First-principles data

| formula | symmetry | method | computed smallest valence-to-conduction band gap at the same k-point [eV] |
|---|---|---|---|
| Pb4CaTe5 | I4/mmm | RS-DDH | 1.264 |